First-principles data

Q: What does HSE06 give for Ca2TiPb3O10 (#2) (remark: doubtful: it includes the strain energy of another functional's geometry)?
A: The energy of mixing ΔE_mix (reference states: CaTi2O5 and CaPb2O5, both in space group P-1) is 32.52 meV atom⁻¹.